crystal  system  theory  remark  Si 2p XPS peak shift toward higher binding energy relative to the mean line inside defect-free 4H-SiC [eV]
SiO₂/4H-SiC(112̄0) interface  Si atom (bonded to 1 F at 1.60 Å and 3 C at 1.83 to 1.86 Å; bonded to the added F; 0.9 Å into the 4H-SiC from the interface) at a Si dangling bond (backed by three C) with added F (charge 0; 0.2 Å into the 4H-SiC from the interface) in a stack  HSE06 ΔSCF  atoms' shifts narrowly missed their lab check; one small model of the interface; the frozen core made Si's shifts 12% too large in test molecules  0.74